Ag3Pt in Pm-3m, cubic by PET-OMAD-S (machine-learned potential) => mean atomic volume 16.1 Å^3/atom
GeBiSbTe4 in R3m by rev-vdW-DF2 => mean atomic volume 31.9 Å^3/atom
chalcopyrite lithium gallium ditelluride by PBEsol (remark: doubtful) => mean atomic volume 29.5 Å^3/atom
ordered PtSi0.25Ge0.75 in Pm, monoclinic by PET-OMat-S (machine-learned potential) => mean atomic volume 16.4 Å^3/atom